Simulation summary

| Crystal | Case | Functional | Remark | Result |
|---|---|---|---|---|
| anatase TiO2:Si (1 Si_Ti per 8 f.u.) | (101) film at +2% biaxial strain, space group Cm, the ideal anatase cell's axes | GGA-PBEsol | the same calculation in PBEsol on the r2SCAN+rVV10 structure missed its lab check | optical permittivity along a 6.50; optical permittivity along b 6.28; optical permittivity along c 6.05 |
| the aqueous cleavage of the Ge-Si bond of GeH(SiH3)F-SiH3 (a cluster model of SiGe) by HF | 3 further explicit waters, etchant at 1 mol/L, associative path | r²SCAN-D4/SMD//B3LYP-D4 | this method missed its lab check; in ωB97M-V/SMD it lies below a neighboring minimum, so is no barrier from that side | Gibbs energy of the first transition state relative to the separated reactants (Ge-F forms and 2 H transfers, 25 °C) 26.9 kJ/mol |
| OH-terminated amorphous SiO2 (4.1 OH nm⁻²) | reaction [CHO2]* + Ru(EtCp)2 → EtCp* + [CHO2]Ru(EtCp) (Ru(EtCp)2 = bis(ethylcyclopentadienyl)ruthenium) at a full inhibitor layer of HCOOH (bound by HCOOH + OH* → CHO2* + H2O; 4.1 per nm²), 1.45 nm² cell, gas at 10 Pa | transition-state theory on r²SCAN+rVV10 | not checked against measurements; from a constrained structure, not a true saddle; one patch of a glass that a learned potential made; the slab has a lower form; with estimated vibrations | Arrhenius activation energy of the reaction from the adsorbed state (250 °C) 3.51 eV; log10 of the prefactor of the reaction from the adsorbed state in s⁻¹ (250 °C) 11.1; log10 of the rate constant of the reaction from the adsorbed state in s⁻¹ (250 °C) -22.7; log10 of the reverse rate constant in s⁻¹ (250 °C) 1.0; log10 of the reaction probability per collision (250 °C) -33.7 |
| untwisted bilayer WSe2 with stacking sequence AbA-AbA | at -2% biaxial strain, sites lettered from the bottom, anions in capitals | r²SCAN+rVV10 | not checked against measurements | energy relative to AbA BcB stacking 64.31 meV per unit cell; interlayer spacing between the facing atomic planes 3.865 Å |
| an isolated pair of neutral Xe and W atoms | lowest electronic state found, classical scattering by the repulsive part of the potential, by centre-of-mass energy | scalar-relativistic ωB97M-V | not checked against measurements | momentum-transfer cross section (at 100 eV) 6.00 Å²; momentum-transfer cross section (at 300 eV) 3.82 Å²; momentum-transfer cross section (at 1000 eV) 2.16 Å²; momentum-transfer cross section (at 3000 eV) 1.21 Å² |
| gaseous TeH(OEt) | - | PBE0-D3(BJ) | - | dipole moment 1.15 D; HOMO energy -6.32 eV; theoretical HOMO-LUMO gap 4.64 eV; zero-point energy 200.6 kJ/mol; standard entropy at 298 K 339 J/(mol K); harmonic wavenumber of the strongest infrared band 1084 cm-1 |
| an isolated pair of neutral Ba and Os atoms | lowest electronic state found, head-on collision, by centre-of-mass energy | scalar-relativistic PBE0 | not checked against measurements; lacks spin-orbit coupling, which matters here | distance of closest approach (at 1 eV) 1.905 Å; distance of closest approach (at 3 eV) 1.831 Å; distance of closest approach (at 10 eV) 1.682 Å; distance of closest approach (at 30 eV) 1.494 Å; distance of closest approach (at 100 eV) 1.251 Å |
| gaseous RuCp(allyl) | name: (allyl)(cyclopentadienyl)ruthenium | r²SCAN-D4//ωB97X-D3(BJ) | not checked against measurements | vertical ionization energy 6.90 eV; adiabatic ionization energy 6.59 eV; vertical electron affinity 0.35 eV; adiabatic electron affinity 0.73 eV; anion vertical detachment energy 1.06 eV |